Simulation summary

Task: estimate the HSE result for Ta₃Ru₃GeSi₂ in P-62m (remark: doubtful: it includes the strain energy of another functional's geometry).
Answer: E_f -0.69 eV per atom

Task: estimate the GGA-PBEsol result for Pb3CGe2 in P-4m2.
Answer: E_f 0.80 eV per atom

Task: estimate the HSE result for PbHSeBr in P63mc.
Answer: E_f -0.52 eV per atom

Task: estimate the vdW-DF-cx result for Ta₂NiAs in P2₁/m (remark: doubtful: it includes the strain energy of another functional's geometry).
Answer: E_f -0.38 eV per atom